α-cristobalite SiO2(101) with 4.9 single silanols per nm², N atom (in CuH3N2; bonded to H, N and Cu) of the adsorbed product of the step O-Cu(hfac)* + N2H4 → O-Cu(NHNH2)* + Hhfac (earlier: Cu(hfac)2 binds at O-H and loses hfac as Hhfac), coverage 0.61 per nm²; r²SCAN ΔSCF on r²SCAN+rVV10 geometries (remark: its lab check passed, but had no case like this; the product may have lower forms; less sure, as electrons probably drifted into a level that the hole pulls down; about the mean of a spin-split line); binding energy E$_b$ of the nitrogen 1s level with respect to the vacuum level of the surface without adsorbates (calibrated to one measured line): 406.00 eV
adsorbed Pb monomer on fully Cl-capped Si(111) (one Cl per topmost Si); transition-state theory on PBEsol with r²SCAN+rVV10's prefactor (remark: the same calculation in r2SCAN+rVV10 missed its lab check on barriers); Γ$_{hop}$ per path in the easiest direction at 25 °C: 1.1e+08 s⁻¹; Γ$_{hop}$ per path in the easiest direction at 100 °C: 8e+08 s⁻¹; Γ$_{hop}$ per path in the easiest direction at 250 °C: 8.1e+09 s⁻¹; Γ$_{hop}$ per path in the easiest direction at 400 °C: 2.9e+10 s⁻¹